Within DFT (PBEsol), Mg4TaNbN6 (C2) is found to have a static dielectric constant ε0 of 75.0.

Ni8Sn (I4/mmm) was studied in DFT (PBEsol), where its formation energy per atom equals -0.06 eV per atom.

Within PET-OMat-S (machine-learned potential), ScTi3 (Cmcm) is found to have a B0 of 85 GPa.

Within r2SCAN meta-GGA, CdGaAlSSe3 (P1) ((001) in-plane biaxial strain of -1%) (remark: without LO-TO splitting) is found to have a highest Γ-point phonon frequency of 419 cm-1.

Ga4Al2As3P3 (P3m1) was studied in HSE06 hybrid DFT, where its V/N equals 21.7 Å3/atom.

LaNi2Ge2 (I4/mmm) was studied in HSE06 hybrid DFT (remark: without LO-TO splitting), where its highest Γ-point phonon frequency equals 234 cm-1.

Within DFT (PBEsol), Ta4CN (C2/m) is found to have an electronic density of states near the Fermi level (within about 0.2 eV) of 0.378 states/eV per atom, a Hill shear modulus of 142.7 GPa, a Young's modulus E in the Hill approximation of 366.2 GPa, a Hill-averaged Poisson ratio of 0.283, a polycrystalline longitudinal sound velocity of 5.516 km s⁻¹ and a S-wave velocity of the polycrystalline material of 3.035 km s⁻¹.

epsilon-Ti2N (P42/mnm) was studied in r2SCAN meta-GGA, where its lowest zone-center optical phonon frequency (negative if imaginary) equals 78.52 cm-1.

Ga2AlAs3 (Pmm2) was studied in MGGAC, where its calculated energy band gap equals 2.16 eV.

La2SH4 (R-3m) was studied in PET-OMat-S+D3(BJ) (machine-learned potential), where its Hill shear modulus equals 44.51 GPa, its Young's modulus E in the Hill approximation equals 111.5 GPa, its C11 equals 161.4 GPa, its C12 equals 51.58 GPa, its C13 equals 31.08 GPa and its C33 equals 131.5 GPa.

Within r2SCAN meta-GGA, CdHOBr (P63mc) (+1.5% biaxial strain in the (0001) plane) (remark: without LO-TO splitting) is found to have a highest Γ-point phonon frequency of 3711 cm-1.

Within HSE06 hybrid DFT, Bi2Se3 (P21/m) ((100) in-plane biaxial strain of -4.5%) is found to have a calculated energy band gap of 1.61 eV. Experimentally, unstrained Bi2Se3 (phase not stated) has a band gap of 0.3 eV (direct).

Within HSE06 hybrid DFT, LaYCo (Immm) is found to have a V/N of 26.2 Å3/atom.

Within DFT (PBEsol), BiSeO (I4/mmm) (P = 6 GPa) is found to have a V/N of 18.9 Å3/atom.

Within r2SCAN meta-GGA, hexagonal perovskite Ba5Ta4O15 (-0.8% [1-100] uniaxial strain) is found to have a strain energy per atom of 0.596 meV/atom and a uniaxial tensile stress (negative in compression) of -1.671 GPa.

CdAlSbSe (R3m) was studied in r2SCAN meta-GGA, where its electron band mass equals 0.12 m₀.

CrMo2Pt6Zn3 (Cmmm) was studied in DFT (PBEsol) (remark: not the ground state), where its V/N equals 14.2 Å3/atom.

Within r2SCAN meta-GGA, AlBN2 (Pmn21) (P = 4 GPa) is found to have a first-shell N bond distance (max.) of 1.864 Å and a relative volume change of -1.482 %.

CdSnO3 (P21/m) was studied in DFT-LDA (remark: doubtful: it includes the strain energy of another functional's geometry), where its formation energy per atom equals -1.69 eV per atom.

Hf2GeS4Se2 (Cm) was studied in r2SCAN+D3(BJ), where its minimum first-shell distance around S equals 2.272 Å.

Cd3Mg3S5Te (P3m1) was studied in r2SCAN meta-GGA (remark: without LO-TO splitting), where its highest Γ-point phonon frequency equals 384 cm-1.

HfTi3Si2C6 (P3m1) was studied in r2SCAN meta-GGA, where its direction-averaged hole mass mh (harmonic mean) equals 1.710 m₀.

RhCu4 (I4/mmm) was studied in HSE06 hybrid DFT, where its electronic density of states near the Fermi level (within about 0.2 eV) equals 0.467 states/eV per atom.

K2AuBrCl3 (Amm2) was studied in r2SCAN+SOC, where its V/N equals 30.6 Å3/atom.